antipolar orthorhombic (Pbca) ZrO2 doped with 3.12 cat.% Ca, charge-compensated by oxygen vacancies on 1.56% of the O sites, lattice-matched to the polar phase's (001) plane under -2% biaxial strain, own minimum-energy orientation, cation disorder from a single Zr31CaO63 SQS by r2SCAN+rVV10 -> V per cation 33.83 Å3, mean biaxial stress (tension positive) -0.1 GPa